First-principles data

Ag₂ZnIn (No. 65) / BEEF-vdW / compression modulus: 56 GPa
CsRbPdCl4 (Pmmm) / DFT (PBEsol) (remark: doubtful) / harmonic mean of the directional hole effective masses: 4.153 m0
CsAlC₂S₃O₃ (No. 1) / DFT (PBEsol) (remark: doubtful: the cell and its end members may not have kept one structure) / mixing energy relative to CsAlC₂O₆ and CsAlC₂S₆ in the R3̄ structure: 55.72 meV/atom
MgCaO2 (R-3m), -0.8% biaxial strain in the (0001) plane / EV93 / average electronic part of the relative permittivity: 3.483 / directionally averaged long-wavelength refractive index: 1.866 / Δn (n_e − n_o): 0.004
PtPN (No. 198) / optB86b-vdW / electron effective mass: 0.51 m0
NaLi₃Sr₂Te₄ (No. 8) / r2SCAN meta-GGA / volumetric mass density: 3.985 g/cm³ / mean nearest-neighbour (NN) spacing: 2.963 Å / a: 17.62 Å / unit-cell edge length b: 4.742 Å / unit-cell parameter c: 8.226 Å / angle β between the conventional lattice vectors a and c: 117.8 degrees
RaHfO3 (Pm-3m) / r²SCAN+D3(BJ)-ATM / calculated lowest direct band-gap energy E_dir: 4.247 eV
Ca₃Zn₂Ga (No. 123) / WC / ΔE_f: -0.29 eV/atom
CaLa₂Al₂ (No. 65) / PET-MAD-S 1.6 (machine-learned potential) (remark: without LO-TO splitting) / highest-frequency Γ mode without LO–TO splitting: 304 cm-1
HfTiWCu (Imm2) / SOGGA / calculated E_g: 0.00 eV
SrCuGe3 (I4mm) / vdW-DF2 / atomic volume: 23.1 Å³/atom
CsKPbF₆ (No. 149) / DFT (PBEsol) (remark: doubtful: two programs disagree under PBEsol) / harmonic mean of the directional hole effective masses: 5.583 m0